First-principles data

| Compound | Symmetry | Case | Functional | Remark | Result |
|---|---|---|---|---|---|
| Pd6Au2CdAg3 | I4mm | - | SevenNet-0 (machine-learned potential) | - | isotropic shear modulus μ (Hill approximation) 24.97 GPa; Young's modulus E in the Hill approximation 70.25 GPa; C11 148.2 GPa; C12 101.8 GPa; C13 123.3 GPa; C33 142.7 GPa |
| InCu₂LaO₄ | No. 164 | +3% biaxial strain in (0001), no Poisson relaxation | HISS+SOC | - | calculated bandgap energy 2.10 eV |
| VSb2 | I4/mcm | -1% biaxial strain in the (110) plane | r2SCAN | without LO-TO splitting | ω_max(Γ) 252 cm⁻¹ |
| Y₂MgF₈ | No. 12 | uniaxial strain ∥ [010]: -1.5% | HSE06+BSE | - | lowest direct exciton binding energy 2.252 eV; spectral position of the lowest-energy bright exciton 7.695 eV; n_BSE(589 nm) 1.586 |